DFT results

## Ir (space group No. 225), O_i at the pure edge dislocation, b = (1/2)⟨110⟩,, b = 1/2⟨110⟩, line direction ⟨112⟩, slip plane (111), defect spacing of 9.4 Å along the line
r²SCAN on PBEsol geometries results
remark: this method missed its lab check in other metals
binding energy to the dislocation (positive if they attract): 2.19 eV

## Si (space group No. 227), Al interstitial at the 90° Shockley partial dislocation, Burgers vector 1/6⟨112⟩, line along ⟨110⟩, glide plane (111), core structure: glide set, with the double-period reconstruction, one defect per 15.4 Å of line
DFT (r2SCAN) results
remark: this method missed its lab check
binding energy to the dislocation (positive if they attract, charge +1): 1.08 eV

## Mo (space group No. 229), bismuth replacing molybdenum at the pure screw (1/2)⟨111⟩ dislocation, Burgers vector b = 1/2⟨111⟩, ξ = ⟨111⟩, linear defect density of 1 per 8.1 Å
DFT (PBEsol) results
remark: the same calculation in r2SCAN missed its lab check in other metals
binding energy to the dislocation (positive if they attract): 0.85 eV

## Ru (space group No. 194), Si at an Ru lattice site, (0001)⟨11-20⟩ edge dislocation,, dislocation with 1/3⟨11-20⟩ Burgers vector on the (0001) slip plane, line parallel to ⟨1-100⟩, supercell length 9.3 Å per defect along the line
DFT (PBEsol) results
remark: the same calculation in r2SCAN missed its lab check in other metals
binding energy to the dislocation (positive if they attract): 1.25 eV

## GaN (space group P63mc), P on N's site at the threading mixed (a+c) dislocation, Burgers vector 1/3⟨11-23⟩, line along [0001], glide plane (1-100), lowest core structure found, one defect per 10.4 Å of line
dielectric-dependent r²SCAN hybrid on r²SCAN geometries results
remark: the same calculation in r2SCAN missed its lab check in Si; the core shifts or is rebuilt, so it depends on the defects' spacing; may not be converged with the cell's size
binding energy to the dislocation (positive if they attract, charge 0): 3.34 eV

## C1 Si1 (space group No. 186), C-site B at the C-core Frank partial dislocation of vacancy character, 4H, 1/4[0001] Burgers vector, ⟨11-20⟩ line, (0001) fault, lowest core configuration found, one defect per 12.3 Å of dislocation line
dielectric-dependent r²SCAN hybrid on r²SCAN geometries results
remark: the same calculation in r2SCAN missed its lab check in Si
binding energy to the dislocation (positive if they attract, Fermi level at mid-gap, charge 0 at the core and -1 in the bulk): 2.30 eV

## AlN (aluminum nitride) (space group No. 186), Al-site Fe at an a-type TED, Burgers vector 1/3⟨11-20⟩, line along [0001], glide plane (1-100), core structure: 4 ring, one defect per 10.0 Å of line
DFT (r2SCAN) results
remark: this method missed its lab check in Si; the clean core has a lower form, which was corrected for; the core shifts or is rebuilt, so it depends on the defects' spacing
binding energy to the dislocation (positive if they attract, Fermi level 0.56 eV above the valence band): 1.09 eV
binding energy to the dislocation (positive if they attract, Fermi level 3.09 eV above the valence band): 1.89 eV

## GaP (gallium phosphide) (space group No. 216), Zn_Ga substitutional defect at a 90° Shockley partial with Ga core, Burgers vector 1/6⟨112⟩, line along ⟨110⟩, glide plane (111), core structure: glide set, with the double-period reconstruction, one defect per 15.4 Å of line
DFT (r2SCAN) results
remark: this method missed its lab check in Si; includes the potential of a charged line, which depends on the cell
binding energy to the dislocation (positive if they attract, charge -1): -0.08 eV